Calculated properties

1. CaCsI₂Cl (P4/mmm): r2SCAN + spin-orbit coupling valence spin splitting 0.00 meV, valence spin splitting coefficient α 0.00 eV Å, conduction spin splitting 0.00 meV, conduction spin splitting coefficient α 0.00 eV Å
2. lithium thorium telluride Li₂ThTe₃ (C2/m): r2SCAN + spin-orbit coupling valence spin splitting 0.00 meV, valence spin splitting coefficient α 0.00 eV Å, conduction spin splitting 0.00 meV, conduction spin splitting coefficient α 0.00 eV Å
3. barium titanium niobium oxide BaTiNb₂O₈ (C2/m): r2SCAN + spin-orbit coupling valence spin splitting 0.00 meV, valence spin splitting coefficient α 0.00 eV Å, conduction spin splitting 0.00 meV, conduction spin splitting coefficient α 0.00 eV Å
4. FrNbP₂O₈ (C2/m): r2SCAN + spin-orbit coupling valence spin splitting 0.00 meV, valence spin splitting coefficient α 0.00 eV Å, conduction spin splitting 0.00 meV, conduction spin splitting coefficient α 0.00 eV Å
5. Hf₂CdTeO₈ (Cmmm): r2SCAN + spin-orbit coupling valence spin splitting 0.00 meV, valence spin splitting coefficient α 0.00 eV Å, conduction spin splitting 0.00 meV, conduction spin splitting coefficient α 0.00 eV Å
6. FrBrF₂ (R-3m): r2SCAN + spin-orbit coupling valence spin splitting 0.00 meV, valence spin splitting coefficient α 0.00 eV Å, conduction spin splitting 0.00 meV, conduction spin splitting coefficient α 0.00 eV Å
7. zinc tantalum sulfide ZnTa₄S₈ (F-43m): r2SCAN + spin-orbit coupling valence spin splitting 3 meV, conduction spin splitting 4 meV, conduction spin splitting coefficient α 0.15 eV Å
8. Ba₅Sb₂O₁₁ (C2/c): r2SCAN + spin-orbit coupling valence spin splitting 0.00 meV, valence spin splitting coefficient α 0.00 eV Å, conduction spin splitting 0.00 meV, conduction spin splitting coefficient α 0.00 eV Å
9. UO2(OH)2 (Cmce): r2SCAN + spin-orbit coupling valence spin splitting 0.00 meV, valence spin splitting coefficient α 0.00 eV Å, conduction spin splitting 0.00 meV, conduction spin splitting coefficient α 0.00 eV Å
10. lutetium copper oxide LuCuO₂ (P6₃/mmc): r2SCAN + spin-orbit coupling valence spin splitting 0.00 meV, valence spin splitting coefficient α 0.00 eV Å, conduction spin splitting 0.00 meV, conduction spin splitting coefficient α 0.00 eV Å
11. CuAgSr₂S₂F₂ (P-4m2): r2SCAN + spin-orbit coupling valence spin splitting 0.00 meV, conduction spin splitting 0.00 meV
12. V₂RbSbO₈ (C2/m): r2SCAN + spin-orbit coupling valence spin splitting 0.00 meV, valence spin splitting coefficient α 0.00 eV Å, conduction spin splitting 0.00 meV, conduction spin splitting coefficient α 0.00 eV Å
13. Nb₂LaRb₂O₇Cl (P4/mmm): r2SCAN + spin-orbit coupling valence spin splitting 0.00 meV, valence spin splitting coefficient α 0.00 eV Å, conduction spin splitting 0.00 meV, conduction spin splitting coefficient α 0.00 eV Å
14. radium yttrium fluoride RaY₂F₈ (C2/m): r2SCAN + spin-orbit coupling valence spin splitting 0.00 meV, valence spin splitting coefficient α 0.00 eV Å, conduction spin splitting 0.00 meV, conduction spin splitting coefficient α 0.00 eV Å
15. Ca2ZnP2 (P21/c): r2SCAN + spin-orbit coupling valence spin splitting 0.00 meV, valence spin splitting coefficient α 0.00 eV Å, conduction spin splitting 0.00 meV, conduction spin splitting coefficient α 0.00 eV Å
16. C₁₄H₁₀ClN₃O₄ (P-1): r2SCAN + spin-orbit coupling valence spin splitting 0.00 meV, valence spin splitting coefficient α 0.00 eV Å, conduction spin splitting 0.00 meV, conduction spin splitting coefficient α 0.00 eV Å
17. WMo2Te4Se2 (P3m1): r2SCAN + spin-orbit coupling valence spin splitting 8 meV, conduction spin splitting 19 meV
18. sodium calcium magnesium antimonide Na₂CaMgSb₂ (Pmc2₁): r2SCAN + spin-orbit coupling valence spin splitting 40 meV, valence spin splitting coefficient α 0.56 eV Å, conduction spin splitting 0.00 meV, conduction spin splitting coefficient α 0.11 eV Å
19. RhSO₄F (P-1): r2SCAN + spin-orbit coupling valence spin splitting 0.00 meV, valence spin splitting coefficient α 0.00 eV Å, conduction spin splitting 0.00 meV, conduction spin splitting coefficient α 0.00 eV Å
20. IrSI (Pmmn): r2SCAN + spin-orbit coupling valence spin splitting 0.00 meV, valence spin splitting coefficient α 0.00 eV Å, conduction spin splitting 0.00 meV, conduction spin splitting coefficient α 0.00 eV Å
21. Cs2LiScBi2 (Ibam): r2SCAN + spin-orbit coupling valence spin splitting 0.00 meV, valence spin splitting coefficient α 0.00 eV Å, conduction spin splitting 0.00 meV, conduction spin splitting coefficient α 0.00 eV Å
22. HgAcIO₆ (P312): r2SCAN + spin-orbit coupling valence spin splitting 110 meV, conduction spin splitting 0.00 meV
23. Rb2PbHgO4 (C2): r2SCAN + spin-orbit coupling valence spin splitting 11 meV, conduction spin splitting 0.00 meV, conduction spin splitting coefficient α 0.07 eV Å
24. Na3Li2IO6 (C2/m): r2SCAN + spin-orbit coupling valence spin splitting 0.00 meV, valence spin splitting coefficient α 0.00 eV Å, conduction spin splitting 0.00 meV, conduction spin splitting coefficient α 0.00 eV Å
25. potassium thallium zinc chloride KTlZnCl₆ (P312): r2SCAN + spin-orbit coupling valence spin splitting 8 meV, valence spin splitting coefficient α 0.06 eV Å, conduction spin splitting 0.00 meV
26. C₂₀H₁₈CdN₂O₁₀ (P-1): r2SCAN + spin-orbit coupling valence spin splitting 0.00 meV, valence spin splitting coefficient α 0.00 eV Å, conduction spin splitting 0.00 meV, conduction spin splitting coefficient α 0.00 eV Å
27. cesium strontium protactinium oxide CsSr₂PaO₅ (Immm): r2SCAN + spin-orbit coupling valence spin splitting 0.00 meV, valence spin splitting coefficient α 0.00 eV Å, conduction spin splitting 0.00 meV, conduction spin splitting coefficient α 0.00 eV Å
28. calcium gallium phosphide Ca₅Ga₂P₆ (Pbam): r2SCAN + spin-orbit coupling valence spin splitting 0.00 meV, valence spin splitting coefficient α 0.00 eV Å, conduction spin splitting 0.00 meV, conduction spin splitting coefficient α 0.00 eV Å
29. BaRbPS₄ (Pnma): r2SCAN + spin-orbit coupling valence spin splitting 0.00 meV, valence spin splitting coefficient α 0.00 eV Å, conduction spin splitting 0.00 meV, conduction spin splitting coefficient α 0.00 eV Å
30. PaS₄I (P2₁/m): r2SCAN + spin-orbit coupling valence spin splitting 0.00 meV, valence spin splitting coefficient α 0.00 eV Å, conduction spin splitting 0.00 meV, conduction spin splitting coefficient α 0.00 eV Å
31. rubidium radium tantalum oxide Rb₂RaTa₂O₇ (I4/mmm): r2SCAN + spin-orbit coupling valence spin splitting 0.00 meV, valence spin splitting coefficient α 0.00 eV Å, conduction spin splitting 0.00 meV, conduction spin splitting coefficient α 0.00 eV Å
32. lead tin tungsten oxide PbSnWO₆ (P-31c): r2SCAN + spin-orbit coupling valence spin splitting 0.00 meV, valence spin splitting coefficient α 0.00 eV Å, conduction spin splitting 0.00 meV, conduction spin splitting coefficient α 0.00 eV Å